Computed values

isolated slab with 6 metal-atom layers built from bulk antipolar Pbca ZrO2 in the (100) orientation, reference cell for hkl: 10.1 × 5.3 × 5.1 Å, adsorbate loading per face: 2 NH3 per 27 Å² by HSE06 on r2SCAN+rVV10 geometries (remark: this method missed its lab check; sensitive to the arrangement of H; the k-mesh can miss a band edge) -> ionization energy from the bulk VBM averaged over both surfaces 5.33 eV
a free-standing (110) film of 8 cation layers cut from polar orthorhombic (Pca21) HfO2, polar axis c, with 4 H2O taken up on each face per 36 Å² cell by r2SCAN+rVV10 (remark: the same calculation in HSE06 missed its lab check; some molecules are loosely bound and turn easily; sensitive to the arrangement of H; the k-mesh can miss a band edge) -> ionization energy from the bulk VBM averaged over both surfaces 6.76 eV